Simulation summary

* P6222 NbSi2(0001) on Fm-3m Cu(111), fit 2: r²SCAN+rVV10 work of separation W_sep 3.12 J/m2, closest atomic contact across the interface 2.32 Å, work function of NbSi2 minus that of Cu -1.05 eV